First-principles data

| compound | space group | case | theory | energy relative to the Cm ordering with 44% unlike pairs [meV/atom] |
|---|---|---|---|---|
| In4Se5S3 | Cm | Cm order with 33% unlike pairs | r2SCAN+D3(BJ) | -0.697 |